DFT results

[r2SCAN+D4] 1T'''-MoS2 (P31m): computed offset of the lowest direct gap above the band gap E_g in a free-standing single layer = 0.00 eV, isolated-layer ionization energy IE (work function if metallic) = 6.10 eV, vacuum potential step across an isolated monolayer = 0.13 eV, computed bulk-to-monolayer band-gap widening = 0.47 eV, 2D magnetization M_2D of a freestanding layer = 0 μB per nm²
[optB86b-vdW] rhombohedral YOCl: computed offset of the lowest direct gap above the band gap E_g in a free-standing single layer = 0.36 eV, isolated-layer ionization energy IE (work function if metallic) = 8.07 eV, vacuum potential step across an isolated monolayer = 0.00 eV, computed bulk-to-monolayer band-gap widening = 0.12 eV, 2D magnetization M_2D of a freestanding layer = 0 μB per nm²
[optB86b-vdW] HSi2O3Cl (R3): computed offset of the lowest direct gap above the band gap E_g in a free-standing single layer = 0.04 eV, isolated-layer ionization energy IE (work function if metallic) = 7.94 eV, vacuum potential step across an isolated monolayer = 0.88 eV, computed bulk-to-monolayer band-gap widening = 0.25 eV, 2D magnetization M_2D of a freestanding layer = 0 μB per nm²
[r2SCAN+D4] AlOCl (Pmmn), orbitals: Al Cl O: computed offset of the lowest direct gap above the band gap E_g in a free-standing single layer = 0.28 eV, isolated-layer ionization energy IE (work function if metallic) = 8.22 eV, vacuum potential step across an isolated monolayer = 0.00 eV, computed bulk-to-monolayer band-gap widening = 0.19 eV, 2D magnetization M_2D of a freestanding layer = 0 μB per nm²